Computed values

When the (001) facet of Ta-Ni compound TaNi in P4/nmm, no. 129 (11.5 Å film) is calculated with WC, the electronic density of states near the Fermi level (within about 0.2 eV) is 0.900 states/eV per atom. When the (110) facet of Ag-Cu compound Ag3Cu7 in P4/mmm, no. 123 (6.0 Å film) is calculated with HSE (remark: doubtful), the electronic density of states near the Fermi level (within about 0.2 eV) is 0.307 states/eV per atom. We ran HSE12s on the (010) facet of Ca-Ir-In-Sn compound Ca2Ir2InSn3 in Cm, no. 8 (6.5 Å film) (remark: doubtful) and found that its electronic density of states near the Fermi level (within about 0.2 eV) is 0.575 states/eV per atom. We ran HSE on the (100) surface of CoPdP in P4/nmm (5.3 Å film) and found that its electronic density of states near the Fermi level (within about 0.2 eV) is 0.294 states/eV per atom. We ran rVV10 on an atomically thin sheet of Hf3Ta2S2Se8 in Cm, no. 8 (1 layer) and found that its electronic density of states near the Fermi level (within about 0.2 eV) is 0.384 states/eV per atom. We ran HISS+SOC on the (100) facet of Ta-Rh-Zn compound TaRh2Zn in I4/mmm, no. 139 (8.1 Å film) and found that its electronic density of states near the Fermi level (within about 0.2 eV) is 0.498 states/eV per atom. We ran r2SCAN+SOC on the (11-20) facet of Ti-Ta-Nb-Mo compound TiTa2NbMo4 in R-3m, no. 166 (4.5 Å film) and found that its electronic density of states near the Fermi level (within about 0.2 eV) is 1.262 states/eV per atom. We ran HSE12 on the (100) surface of Sc2HfP2 in P4/mbm (13.8 Å film) and found that its electronic density of states near the Fermi level (within about 0.2 eV) is 0.472 states/eV per atom.